DFT results

At the LAK on r2SCAN geometries level, an O atom (bonded to 2 In and 1 Ga; to 1 In and 2 Ga without the defect; 1.61 Å from the defect) at an O vacancy with one H 6.8 Å away (charge +1; as H on metal; the missing O was bonded to 2 In, 1 Ga and 1 Zn; the metals nearest to the vacant site are Zn at 1.9 Å, In at 1.9 Å, Ga at 2.3 Å, In at 2.5 Å and In at 3.4 Å) in amorphous indium gallium zinc oxide with an atomic ratio of In:Ga:Zn = 3:2:1 (remark: such values missed their lab check; a learned potential made the glass; includes a lasting rearrangement of the glass) shows a quadrupole coupling C_Q of ¹⁷O of 3.61 MHz.

At the B3LYP-D4/C-PCM level, the second transition state of HF2⁻-induced Si-Si bond cleavage in the Si cluster model Si(OH)3-SiH2SiH3 in aqueous solution (3 further explicit waters, etchant at 1 mol/L, associative path; at this point: Si-Si breaks and H transfer) shows a Si-Si distance (bond to the leaving group) of 3.320 Å and a magnitude of the imaginary frequency of 45 cm-1.

At the r2SCAN on HSE06 geometries level, the Y_Hf-H_i associate in HfO2 [#29] (charge +1, spin 1/2, about C1 symmetry, nucleus: Hf with 7 O at 2.09 to 2.25 Å, 2.1 Å from the atom with the most spin) (remark: the electron may be partly the host's own; the isotropic part lacks core polarization) shows an isotropic ¹⁷⁷Hf hyperfine coupling a of -17.6 MHz and an axial ¹⁷⁷Hf hyperfine coupling b (A∥ = a + 2b) of -0.54 MHz.

According to r2SCAN meta-GGA, an O atom (bonded to 1 Ga and 2 Zn; 3.31 Å from the defect) at an O vacancy (charge +2; the missing O was bonded to 1 Ga and 3 Zn; nearest metals Zn at 2.0 Å, Zn at 2.0 Å, Ga at 2.2 Å, Zn at 2.8 Å and Ga at 3.0 Å) in amorphous indium gallium zinc oxide with an atomic ratio of In:Ga:Zn = 1:3:6 (remark: not checked against measurements; a learned potential made the glass; includes a lasting rearrangement of the glass; without the cell's charged background, about 0.2 eV higher per unit of positive charge; with the core hole its sign may differ) has an initial-state O 1s binding-energy shift (relative to its element's mean in the defect-free film) of -0.36 eV and an initial-state O 1s binding-energy shift (relative to the same atom without the defect) of -0.01 eV.

At the r2SCAN ΔSCF on r2SCAN+rVV10 geometries level, a C atom (in C5H7O2; bonded to O and 2 C; one of 2 alike) of reacted acetylacetone (enol) (split into C5H7O2 (on Zr) and H (on O)) on bare (001) surface of monoclinic ZrO2 (adsorbate coverage of 0.93 per nm²) (remark: its lab check passed, but had no case like this; the surface is metastable, as it has a lower form; other products may be lower; less sure, as electrons probably drifted into a level that the hole pulls down) shows a core-level C 1s binding energy (from the vacuum level of the adsorbate-free surface, calibrated to one measured line) of 292.94 eV.

According to RPBE//rev-vdW-DF2, the reaction Ni(acac)2* → Ni(CH3C(O)CC(CH3)O)(acac)* + H* on Al/Ni-terminated NiAl(110) precovered with 1.8 CH3CH(CH2)CH3 per nm² (1.64 nm² cell, acac: acetylacetonate) (remark: any barrier to entering the layer is left out) has an energy of the transition state relative to the gas-phase reactant of 2.65 eV.

According to rev-vdW-DF2, the band of the torsion of CH3 bonded to N (one mode per cell) at the reacting site after the step Hf(NMe2)4 → Hf(NMe2)3* + NMe2* on bare (10-10) surface of GaN (cell covering 1.0 square nanometres) (remark: not checked against measurements; the product may have lower forms) has an infrared intensity (per cell, field normal to the surface) of 0.0 km/mol.

According to r2SCAN+rVV10 on rescaled rev-vdW-DF2 geometries, Mo/Si-terminated tetragonal MoSi2(110) with one Si atom 4.5 Å below the surface replaced by H (vacancy formation included, H at the side of the vacancy) (remark: the same calculation in rev-vdW-DF2 missed its lab check on pure metals) has a substitution energy (H taken from gaseous ½ H2, Si returned to solid Si) of 2.37 eV.